Calculated properties

At the PBEsol on HSE06 geometries level, interstitial oxygen neighboring titanium substituting for silicon in 4H-SiC (4H polytype, charge +1, spin 1/2, on the quasi-cubic site of Si, about Cs symmetry, nucleus: Si with 4 C at 1.87 to 1.91 Å, 4.75 Å from the atom with the most spin) (remark: the isotropic part lacks core polarization) shows an isotropic ²⁹Si hyperfine coupling a of -16.3 MHz and an axial ²⁹Si hyperfine coupling b (A∥ = a + 2b) of -3.74 MHz. At the r2SCAN on r2SCAN+rVV10 geometries level, a Ge atom (in Cl3Ge; bonded to 3 Cl, and to O of the surface) of reacted GeCl4 (split into Cl3Ge (on O) and Cl (on Hf)) on amorphous HfO2 with 6.7 OH groups/nm² (coverage 0.84 per nm²) (remark: one small patch, and a learned potential made the glass; other products may be lower) shows a Bader charge of Ge (ground state) of 2.07 e, a Bader charge of Ge (with the core hole, counting its charge) of 2.16 e and an adsorbate's gain of Bader electrons with the core hole (which overstates the charge transfer) of 0.25. At the harmonic transition-state theory on RPBE//rev-vdW-DF2 level, the conversion of one adsorbed N2H4 to 2 adsorbed NH2 species on the ruthenium (0001) surface precovered by C2H5 at an areal density of 5.9 per nm² (1.02 nm² cell) shows a log10 of the backward rate constant in s⁻¹ (300 °C, per site at unit coverages) of -0.9. At the HSE06 level, Mg on Al's site next to a vacancy of N in wurtzite AlN (space group P63mc) (charge -1, spin 1/2, about Cs symmetry, nucleus: Al with 4 N at 1.88 to 1.89 Å, 3.04 Å from the atom with the most spin) (remark: the isotropic part lacks core polarization) shows a principal ²⁷Al hyperfine value (smallest in size) of 16.0 MHz, a principal ²⁷Al hyperfine value (middle in size) of 16.2 MHz and a principal ²⁷Al hyperfine value (largest in size) of 20.5 MHz. At the ωB97M-V/SMD//B3LYP-D4 level, the first transition state in the aqueous cleavage of the Si-O bond of Si(OH)3-OB(OH)2 (a cluster model of borosilicate glass) by H2PO4⁻ (3 further explicit waters, etchant at 1 mol/L, associative path; at this point: Si-O forms) shows a Si-O Wiberg bond order (bond to the leaving group) of 0.60, an intrinsic atomic orbital charge on the central Si of 1.90 e, an intrinsic atomic orbital charge on the leaving O of -0.88 e and a Si-O Wiberg bond order (forming bond) of 0.24. According to r2SCAN+rVV10, the reaction Ti-O + H2S → Ti-SH + H-O of one molecule with one Ti-O bond in TiO2 (amorphous) (at one 2.08 Å bond picked for a low transition state and for a low product, with the attacked Ti bonded to 5 O, and the leaving O to 2 Ti at an angle of 143° to the bond) (remark: barely checked against measurements; a learned potential made the glass; other bonds change too; probably about 0.2 eV too low, to judge by coupled cluster on molecules; the search is unsure in glasses with a metal; includes the molecule's move from another atom, where it may react more easily; the attacked bond doesn't fully break) has an activation barrier (from the molecule's lowest state beside the bond) of 0.41 eV. According to LAK on r2SCAN geometries, Zn-site-doped InGaZnO4 (R3m, W/(W + Zn) = 4 at.%, N_W = 4.9×10²⁰ cm⁻³) (crystal with Ga and Zn in separate layers, periodic array of neutral dopants, at the undoped r2SCAN lattice, site symmetry 3m, no spin-orbit coupling) (remark: not checked against measurements) has a mean energy of the second-lowest majority-spin W d level in the conduction band (above the valence band edge) of 4.45 eV, a bottom of the second-lowest majority-spin W d level in the conduction band (above the valence band edge) of 4.41 eV, a top of the second-lowest majority-spin W d level in the conduction band (above the valence band edge) of 4.50 eV, a filling of the second-lowest majority-spin W d level in the conduction band of 0.0 % and a share on W of the second-lowest majority-spin W d level in the conduction band of 47 %. According to HSE06-D3(BJ)//r2SCAN+rVV10, the reaction Zn(NMe3)* + NMe3(g) → Zn(NMe3)2* at a top Zn atom (originally bonded to 5 F) on (110) surface of ZnF2 (1.65 nm² cell) (remark: not checked against measurements; a state may be metastable) has a reaction energy of the ligand's uptake of 0.29 eV. According to RPBE on rescaled rev-vdW-DF2 geometries, Nb_W in WSi2(112) (tetragonal, Si-terminated, site depth 1.2 Å) (remark: the same calculation in rev-vdW-DF2 missed its lab check on pure metals) has a substitution energy (Nb taken from solid Nb, W returned to solid W) of -0.54 eV and a segregation energy (from the like site 5.1 Å deep, negative if this site is favored) of -0.22 eV. At the PBEsol level, the band of the Hf-N stretch of N bonded to two C and Hf (mixed with the rock of CH3 bonded to N; symmetric N-C stretch of CH3 bonded to N; the higher in wavenumber of 2 such; one mode per cell) at the reacting site before the step O-H* + O-Hf(C5H5)(NMe2)2* → (O)2Hf(C5H5)(NMe2)* + HNMe2 (earlier: HfCp(NMe2)3 binds at O-H and loses NMe2 as HNMe2) on amorphous SiO2 with 4.1 OH/nm² (1.5 nm² cell) (remark: such values missed their lab check in r2SCAN+rVV10; one small patch, and a learned potential made the glass) shows a harmonic wavenumber of 529 cm-1. At the HISS level, a Si dangling bond (backed by three O) with added F near the interface of SiO2 on Si(001) under 1.5% biaxial tension (3.6 Å into the amorphous SiO2 from interface 2) (remark: one site in one model; the site was built around H, so may be tight; a lower structure may be missing; not checked against measurements) shows a binding energy (positive if bound) relative to a free F atom (charge 0 before and after) of 7.08 eV, a binding energy (positive if bound) relative to a free F atom (Fermi level at the VBM of Si) of 6.91 eV, a binding energy (positive if bound) relative to a free F atom (Fermi level at mid-gap of Si) of 7.08 eV and a binding energy (positive if bound) relative to a free F atom (Fermi level at the CBM of Si) of 7.08 eV. According to r2SCAN, a Ga atom (bonded to 4 O; 3.56 Å from the defect) at an O vacancy holding two H (charge 0; as two H on metals; the missing O was bonded to 1 Ga and 3 Zn; nearest metals Ga at 1.6 Å, Zn at 2.1 Å, Zn at 2.2 Å, Zn at 2.7 Å and Zn at 3.4 Å) in amorphous mixed oxide of indium, gallium and zinc in the atomic proportions 1:3:6 (remark: such values missed their lab check; a learned potential made the glass; the sign means little, as η is near 1) has a quadrupole coupling C_Q of ⁷¹Ga of -14.6 MHz and a field-gradient asymmetry η of 0.94. According to HSE06, germanium substituting for magnesium in cubic Mg1 Se4 Zn3 (space group P-43m, no. 215) (an ordered alloy) (remark: a charge may not be stable) has a zero phonon line (electron capture at charge +2) of 1.32 eV, a relaxation energy (electron capture at charge +2) of 0.64 eV, a mean phonon energy (electron capture at charge +2) of 24 meV, a lower bound on the Huang Rhys factor (electron capture at charge +2) of 26.3, a classical barrier to nonradiative capture (electron capture at charge +2) of 0.18 eV and an emission peak if radiative (electron capture at charge +2) of 0.68 eV. At the PBEsol + spin-orbit coupling + Landauer transport level, the Σ3 (112)[1-10] symmetric tilt grain boundary in rock-salt HfN (remark: the same calculation in r2SCAN missed its lab check on pure metals' clean boundaries) shows a specific resistance of 2.13 fΩ m², a mean electron reflection probability of 70.7 % and a Landauer conductance per area of 0.3321 ×10¹⁵ S/m². According to rev-vdW-DF2, a single nickel adatom on the fluorine-terminated (111) surface of silicon (one fluorine atom per top-layer atom) (remark: the same calculation in r2SCAN+rVV10 missed its lab check on metal adatoms; it lies within the top layers, so is no ordinary adatom; the program warned about an electronic state; an idealized termination) has an adsorption energy from the free atom (negative if bound) of -4.086 eV. According to harmonic transition-state theory on RPBE//rev-vdW-DF2, CH2NH(ads) → CHNH(ads) + H(ads) on Al-terminated D023-ZrAl3(110) has a log10 of the forward rate constant in s⁻¹ (200 °C) of 5.2, a log10 of the forward rate constant in s⁻¹ (300 °C) of 6.6, a log10 of the forward rate constant in s⁻¹ (400 °C) of 7.6, a log10 of the backward rate constant in s⁻¹ (300 °C, per site at unit coverages) of 6.7 and a log10 of the reaction probability per collision from the gas (300 °C) of -2.2.